Task: estimate the r2SCAN+rVV10 shifted to the HSE06 gap result for C₁₄H₂₁NO₃ [P2₁, monoclinic].
Answer: static refractive index n(0) 1.70, optical dielectric constant 2.88, 589 nm refractive index 1.73, optical birefringence (λ → ∞) 0.232, Δn(589 nm) 0.265 and V-number 28